Calculated properties

r²SCAN+rVV10 run on bilayer of SnSSe (S-Sn-Se from the bottom) in AbC AcB stacking, stacking listed bottom to top, anions in uppercase (remark: not checked against measurements) finished: electrostatic potential step (vacuum above minus below) = 555.6 mV, electron transfer from the lower layer to the upper = 1.64 ×10¹² cm⁻²
rev-vdW-DF2 run on single GaSe-type AlSe layer on a single PtSe2 layer in parallel orientation and AbC BccB registry, site letters run upward, cations lowercase and anions uppercase, layers constrained to equal in-plane lattice constants (remark: not checked against measurements) finished: electrostatic potential step (vacuum above minus below) = 170.5 mV, interlayer shear mode of rigid layers = 13.7 cm-1, interlayer breathing mode of rigid layers = 28.2 cm-1
HSE06-D3(BJ) on r²SCAN+rVV10 geometries run on bilayer of GaSe-type Ga2SeTe (Se-Ga-Ga-Te from the bottom) on ZrSe2 midway between AbC AccA and AbC BaaB stacking, site letters run upward, cations lowercase and anions uppercase, layers constrained to equal in-plane lattice constants (remark: not checked against measurements) finished: electrostatic potential step (vacuum above minus below) = 337.9 mV
optB86b-vdW run on SnS2 under HfSSe (Se-Hf-S from the bottom), AbC BaC-stacked bilayer, site letters run upward, cations lowercase and anions uppercase, layers constrained to equal in-plane lattice constants (remark: not checked against measurements) finished: electrostatic potential step (vacuum above minus below) = -8.7 mV, interlayer shear mode of rigid layers = 17.0 cm-1, interlayer breathing mode of rigid layers = 31.3 cm-1
optB86b-vdW run on bilayer of GaSe-type GaInS2 (S-Ga-In-S from the bottom) on SnSe2 in AbC CbbC stacking, site letters run upward, cations lowercase and anions uppercase, layers constrained to equal in-plane lattice constants (remark: not checked against measurements) finished: electrostatic potential step (vacuum above minus below) = -213.4 mV
HSE06-D3(BJ) on r²SCAN+rVV10 geometries run on bilayer of GaSe-type Ga2SSe (S-Ga-Ga-Se from the bottom) on PtSe2 in AbC AbbA stacking, site letters run upward, cations lowercase and anions uppercase, layers constrained to equal in-plane lattice constants (remark: not checked against measurements) finished: electrostatic potential step (vacuum above minus below) = 328.9 mV
optB86b-vdW run on HfS2 under HfSSe (Se-Hf-S from the bottom), AbC AcB-stacked bilayer, site letters run upward, cations lowercase and anions uppercase, layers constrained to equal in-plane lattice constants (remark: not checked against measurements) finished: electrostatic potential step (vacuum above minus below) = 52.3 mV, interlayer shear mode of rigid layers = 13.3 cm-1, interlayer breathing mode of rigid layers = 30.2 cm-1
HSE06-D3(BJ) on r²SCAN+rVV10 geometries run on 6-layer stack of BN in Ab Bc Ab Ca Bc Ca stacking, stacking listed bottom to top, anions in uppercase (remark: not checked against measurements) finished: electrostatic potential step (vacuum above minus below) = -127.8 mV, out-of-plane 2D polarization (positive upward) = -1.132 pC/m
rev-vdW-DF2 run on ZrSSe (S-Zr-Se from the bottom) on HfSe2 bilayer in AbC BcA stacking, site letters run upward, cations lowercase and anions uppercase, layers constrained to equal in-plane lattice constants (remark: not checked against measurements) finished: electrostatic potential step (vacuum above minus below) = -100.8 mV, interlayer shear mode of rigid layers = 9.5 cm-1, interlayer breathing mode of rigid layers = 30.1 cm-1
optB86b-vdW run on an antiparallel bilayer of MgBr2 on SnSe2 midway between AbC AcB and AbC BaC stacking, sites lettered from the bottom, anions in capitals, strained to a common lattice (remark: not checked against measurements) finished: electrostatic potential step (vacuum above minus below) = 127.1 mV
HSE06-D3(BJ) on r²SCAN+rVV10 geometries run on antiparallel two-layer stack with PtSe2 below, MgCl2 above and atomic planes ordered AbC AcB from the bottom up, site letters run upward, cations lowercase and anions uppercase, layers constrained to equal in-plane lattice constants (remark: not checked against measurements) finished: electrostatic potential step (vacuum above minus below) = 146.7 mV
rev-vdW-DF2 run on bilayer of GaSe-type Ga2SSe (S-Ga-Ga-Se from the bottom) midway between AbbA BaaB and AbbA CbbC stacking, stacking listed bottom to top, anions in uppercase (remark: not checked against measurements) finished: electrostatic potential step (vacuum above minus below) = 501.8 mV
HSE06-D3(BJ) on r²SCAN+rVV10 geometries run on bilayer of MoSiGeN4 (N-Si-N-Mo-N-Ge-N from the bottom) on MoSi2N4 in AbBcBbA BcCaCcB stacking, site letters run upward, cations lowercase and anions uppercase, layers constrained to equal in-plane lattice constants (remark: not checked against measurements) finished: electrostatic potential step (vacuum above minus below) = -448.3 mV
rev-vdW-DF2 run on ZrSSe on SnSe2 with the Se plane at the interface (Se-Zr-S upward), AbC AbC stacking, site letters run upward, cations lowercase and anions uppercase, layers constrained to equal in-plane lattice constants (remark: not checked against measurements) finished: electrostatic potential step (vacuum above minus below) = 74.6 mV, interlayer shear mode of rigid layers = 17.6 cm-1, interlayer breathing mode of rigid layers = 32.1 cm-1
rev-vdW-DF2 run on an antiparallel bilayer of CdI2-type ZnBr2 on PtSe2 in AbC BaC stacking, sites lettered from the bottom, anions in capitals, strained to a common lattice (remark: not checked against measurements) finished: electrostatic potential step (vacuum above minus below) = 147.4 mV, interlayer shear mode of rigid layers = 13.3 cm-1, interlayer breathing mode of rigid layers = 26.4 cm-1
optB86b-vdW run on bilayer of boron phosphide on MoSSe (Se-Mo-S from the bottom) midway between AbA Ba and AbA Cb stacking, site letters run upward, cations lowercase and anions uppercase, layers constrained to equal in-plane lattice constants (remark: not checked against measurements) finished: electrostatic potential step (vacuum above minus below) = -542.2 mV
rev-vdW-DF2 run on ZrSSe (S-Zr-Se from the bottom) on GaSe bilayer with the GaSe layer on AbbA and the ZrSSe layer on BaC sites, site letters run upward, cations lowercase and anions uppercase, layers constrained to equal in-plane lattice constants (remark: not checked against measurements) finished: electrostatic potential step (vacuum above minus below) = -118.5 mV, interlayer shear mode of rigid layers = 12.0 cm-1, interlayer breathing mode of rigid layers = 29.5 cm-1